| crystal | space group | theory | result |
|---|---|---|---|
| Rb2BaC2O6 | R-3m, rhombohedral | PBE0 | computed min. direct gap 6.07 eV; mass per unit volume 3.68 g/cm³; formation energy ΔE_cp relative to the most competing phases 20 meV atom⁻¹ |
| ScMgAgF6 | Imma, orthorhombic | HSE06 | computed min. direct gap 5.14 eV |